[HSE12s] thallium(I) nitrite in P3121, (10-10) facet, 11.1 Å slab: ionization energy = 6.28 eV
[DFT (LDA)] ZrSnS4, neutral sulfur-on-tin antisite defect in a sheet, supercell of 36 atoms (remark: doubtful): ionization energy = 6.69 eV
[DFT (LDA)] magnesium metatitanate in P-1, (100) facet, 20.1 Å slab: ionization energy = 5.66 eV
[DFT-PBEsol] SrYSe2F in P4/nmm, (100) surface, 6.1 Å film: ionization energy = 4.88 eV
[DFT (LDA)] VSn2PtS8 in Cm, sheet, 1 layer (remark: doubtful): ionization energy = 5.79 eV
[HSE12] CdI2-type calcium iodide in P-3m1, freestanding sheet, 2-layer-thick film: ionization energy = 7.63 eV
[DFT-HSE06] BaRu2O8 in C2/m, (110) facet, 4.7 Å slab: ionization energy = 7.04 eV
[DFT-r2SCAN] AsP in P3m1, freestanding sheet, 2-layer-thick film (remark: doubtful): ionization energy = 5.94 eV
[vdW-DF2] NaAlF4 in Cmcm, (110) surface, 10.6 Å film: ionization energy = 8.54 eV
[DFT-r2SCAN] Ba2GaSe in Cmcm, (001) facet, 4.5 Å slab: ionization energy = 2.03 eV
[DFT-HSE06] BaAgSbSe3 in P21/m, (010) surface, 10.6 Å film: ionization energy = 4.79 eV
[rVV10] InGa3Se3S in Pm, freestanding sheet, 2-layer-thick film (remark: doubtful): ionization energy = 5.56 eV
[HSE12s] Cd6SSe5 in P31m, (10-10) facet, 12.8 Å slab: ionization energy = 6.47 eV
[DFT-PBEsol] SrMnZrN3 in P21/m, (110) facet, 9.0 Å slab: ionization energy = 3.03 eV
[DFT-HSE06] NaAgN2O4 in Fdd2, (100) surface, 5.8 Å film (remark: doubtful: the cells may differ in a second way, such as a distortion that only some of them made, so their differences needn't come from the stated change): ionization energy = 6.91 eV
[BLYP+D3(BJ)] RbLi2BiCl6 in R-3, (11-20) facet, 6.6 Å slab (remark: doubtful: the cells may differ in a second way, such as a distortion that only some of them made, so their differences needn't come from the stated change): ionization energy = 6.67 eV
[DFT-PBEsol] HgZn2S2Se in P3m1, (11-20) facet, 6.0 Å slab: ionization energy = 5.75 eV
[GAM] Sb6S2Se2Te5 in C2/m, freestanding sheet, layer count 1: ionization energy = 4.92 eV
[r2SCAN+D3(BJ)-ATM] RbICl in P-1, (100) facet, 13.7 Å slab: ionization energy = 5.52 eV
[DFT (LDA)] YAgOSe in R-3m, (11-20) facet, 3.9 Å slab: ionization energy = 5.42 eV
[DFT (LDA)] MgZrN2 in I41/amd, (101) facet, 8.0 Å slab: ionization energy = 4.60 eV
[DFT-HSE06] potassium peroxide in Cmce, (110) facet, 4.8 Å slab: ionization energy = 2.98 eV
[HSEsol] CdZn4S5 in Imm2, (100) surface, 5.8 Å film: ionization energy = 6.66 eV
[SOGGA] ScAgTe2 in P-3m1, (10-10) facet, 10.8 Å slab: ionization energy = 5.01 eV